DFT results

TASK on r2SCAN geometries gives tantalum-doped α-Ga₂O₃ (R-3c), 6.25% Ga-site substitution, 2.6×10²¹ cm⁻³ (without spin-orbit coupling, periodic arrangement of neutral dopant atoms, undoped bulk r2SCAN cell dimensions) (remark: not checked against measurements; dopant states pin the Fermi level, so the carrier count is an estimate) a Fermi energy measured from the bottom of the conduction band for rigid filling of the undoped host bands with as many electrons of 0.480 eV and a density of states at the Fermi energy for a rigid-band model of the pristine host with equal electron density of 8.9e+20 per eV per cm³.
r2SCAN meta-GGA predicts that wurtzite CdS (P63mc) with an In-for-Cd substitution level of 2.78%, 5.5×10²⁰ per cm³ (neutral dopants in a periodic supercell, lattice constants fixed at the undoped r2SCAN+rVV10 values, without SOC) (remark: not checked against measurements) has an EF − E_CBM of 0.909 eV.
r2SCAN meta-GGA predicts that InSb (F-43m) with Ge replacing 6.25% of the In atoms (9.0×10²⁰ cm⁻³) (neutral dopants in a periodic supercell, lattice constants fixed at the undoped r2SCAN+rVV10 values, without SOC) (remark: not checked against measurements) has a Fermi energy measured from the bottom of the conduction band for rigid filling of the undoped host bands with as many electrons of 1.082 eV and a density of states at the Fermi energy for a rigid-band model of the pristine host with equal electron density of 4.1e+21 per eV per cm³.
LAK on r2SCAN geometries predicts that ZnTe (F-43m) with Br on 1.56% of the Te sites (2.8×10²⁰ cm⁻³) (periodic array of neutral dopants, at the undoped r2SCAN+rVV10 lattice, no spin-orbit coupling) (remark: not checked against measurements; the Fermi level is uncertain; the sampled k-points may miss some valleys) has an EF − E_CBM of 0.530 eV.
r2SCAN meta-GGA gives In₂O₃ in the Ia-3 structure with 1.56% substitution of In by Ti (4.8×10²⁰ cm⁻³) (neutral dopant in a periodic supercell, site coordinated by 6 O, undoped r2SCAN lattice parameters, site symmetry 2, without SOC) (remark: not checked against measurements; another form is close in energy, and other methods may prefer it) a Fermi level position above the CBM (pristine host, same electron density, compensating jellium) of 0.846 eV.
r2SCAN meta-GGA gives ZnO:P (P63mc, [P] = 2.6×10²¹ cm⁻³, 6.25% of Zn sites) (periodic array of neutral dopants, undoped r2SCAN lattice, site symmetry m, no SOC) (remark: not checked against measurements; the Fermi level is uncertain) an EF − E_CBM of 1.246 eV.
TASK on r2SCAN geometries gives P-doped Si₃Ge (P-4m2, 0.521% of Si sites substituted, 1.9×10²⁰ cm⁻³) (ordered alloy, neutral dopants in periodic images, 4 Si neighbours, cell of undoped host at r2SCAN, -42m, no SOC) (remark: not checked against measurements; another form is close in energy, and other methods may prefer it; the sampled k-points may miss some valleys) an EF − E_CBM of 0.267 eV.
r2SCAN meta-GGA gives diamond (Fd-3m) with As_C defects at a concentration of 2.8×10²¹ cm⁻³ (site fraction 1.56%) (without spin-orbit coupling, periodic arrangement of neutral dopant atoms, undoped bulk r2SCAN cell dimensions) (remark: not checked against measurements) a Fermi level position above the CBM (pristine host, same electron density, compensating jellium) of 0.421 eV.
HSE06 on r2SCAN geometries gives arsenic-doped Si₃Ge (P-4m2) containing 3.8×10²⁰ cm⁻³ of substitutional As_Si (1.04% of that sublattice) (ordered-alloy crystal, periodically repeated neutral dopant, C2v site next to 2 Si and 2 Ge, fixed undoped r2SCAN cell, no spin–orbit coupling) (remark: not checked against measurements; another form is close in energy, and other methods may prefer it; the sampled k-points may miss some valleys) a Fermi level position above the CBM (pristine host, same electron density, compensating jellium) of 0.301 eV.
r2SCAN meta-GGA gives hydrogen-doped rutile GeO₂ (P42/mnm), 1.04% O-site substitution, 7.5×10²⁰ cm⁻³ (without spin-orbit coupling, periodic arrangement of neutral dopant atoms, undoped bulk r2SCAN cell dimensions) (remark: not checked against measurements) a Fermi energy measured from the bottom of the conduction band for rigid filling of the undoped host bands with as many electrons of 0.896 eV and a density of states at the Fermi energy for a rigid-band model of the pristine host with equal electron density of 1.5e+21 per eV per cm³.
TASK on r2SCAN+rVV10 geometries predicts that 2H-WS2 (P63/mmc) with I on 6.25% of the S sites (2.3×10²¹ cm⁻³) (bulk layered crystal, periodic array of neutral dopants, at the undoped r2SCAN+rVV10 lattice, no spin-orbit coupling) (remark: not checked against measurements; the sampled k-points may miss some valleys) has a Fermi level position above the CBM (pristine host, same electron density, compensating jellium) of 0.220 eV.
r2SCAN meta-GGA gives cubic SrTiO₃ (Pm-3m) with W at 12.5% of the Ti positions and a dopant density of 2.1 × 10²¹ /cm³ (without spin-orbit coupling, periodic arrangement of neutral dopant atoms, undoped bulk r2SCAN cell dimensions) (remark: not checked against measurements; the Fermi level is uncertain) an EF − E_CBM of 0.472 eV.